Simulation summary

| Formula | System | Method | Remark | Change in the same atom's Hf 4f binding energy on introducing the defect [eV] | Hf 4f initial-state shift referenced to the same atom without the defect [eV] | Hf 4f ΔBE, final-state part (with defect minus without, same atom) [eV] |
|---|---|---|---|---|---|---|
| a-HfO2/1L-WS2 heterostructure | Hf atom (bonded to 6 O at 1.96 to 2.30 Å; 1.9 Å from the defect's centre; 2.2 Å into the amorphous HfO2 from the interface) at an O vacancy (charge +2; 1.1 Å into the amorphous HfO2 from the interface) in a stack | PBEsol ΔSCF on HSE06+D3(BJ) geometries | atoms' shifts narrowly missed their lab check; one small model of the interface; atoms move off their sites; the defect has rebonded away from its first site; the frozen core made Hf's shifts 21% too large in test molecules | 0.87 | 0.89 | -0.02 |